Calculated properties

We ran DFT (r2SCAN) on La8Hf15FeIr16 (P-4m2) and found that its formation energy from the elements is -0.86 eV atom⁻¹.

We ran DFT (r2SCAN) on TbNi6Si4 (P-6m2) and found that its shear modulus is 81 GPa and its Young's modulus E is 212 GPa.

We ran r2SCAN+rVV10 on alpha-MoO3 and found that its formation energy from the elements is -2.07 eV atom⁻¹. When it is measured, the formation enthalpy is -745.17 kJ/mol (orthorhombic, 298.15 K, combustion calorimetry).

When Sr2V5O9 (P4/mmm) is calculated with DFT (r2SCAN), the volume is 10.8 Å³ per atom.